Task: estimate the r2SCAN+rVV10 result for hexagonal La$_4$Pt$_3$Te (space group P6$_3$/mmc).
Answer: shear modulus 30 GPa and Young's modulus 79 GPa

Q: What does r2SCAN+rVV10 give for Ba3InSe4Cl (space group I4/mcm)?
A: The shear modulus is 22 GPa and the Young's modulus is 56 GPa.

Task: estimate the r2SCAN+rVV10 result for orthorhombic LaP$_6$Si$_2$ (space group Cmc2$_1$).
Answer: shear modulus 42 GPa and Young's modulus 104 GPa

Task: estimate the r2SCAN meta-GGA result for tetragonal B$_2$Fe$_4$MnSi (space group I4/mcm).
Answer: shear modulus 128 GPa and Young's modulus 317 GPa

Q: What does r2SCAN meta-GGA give for monoclinic Be$_{15}$CuO$_{16}$ (space group Cm)?
A: The shear modulus is 140 GPa and the Young's modulus is 346 GPa.

Q: What does r2SCAN meta-GGA give for Er4Pb2C (space group I4/mmm)?
A: The shear modulus is 48 GPa and the Young's modulus is 118 GPa.

Q: What does r2SCAN+rVV10 give for orthorhombic GeLaSb (space group Cmcm)?
A: The shear modulus is 43 GPa and the Young's modulus is 108 GPa.

Q: What does DFT (PBEsol) give for rhombohedral AsGaSZn (space group R3m)?
A: The shear modulus is 39 GPa and the Young's modulus is 99 GPa.